Calculated properties

| formula | symmetry | case | theory | heat of solution of La [eV] | heat of solution of La at saturation [eV] | change of volume by one atom of La [Å³] |
|---|---|---|---|---|---|---|
| tetragonal ordered Hf0.8Zr0.2N | I4/m | single lanthanum impurity atom | DFT-r2SCAN | -0.20 | 1.45 | 11.0 |
| rhombohedral Mo3N2 | R-3m | single lanthanum impurity atom | DFT-r2SCAN | 1.67 | 4.32 | 14.2 |
| tetragonal GaTi8N4 | I4/m | single lanthanum impurity atom | DFT-r2SCAN | 2.11 | 2.36 | 13.4 |
| hexagonal GaZr4N3 | P63/mmc | single lanthanum impurity atom | DFT-r2SCAN | 0.38 | 1.44 | 9.4 |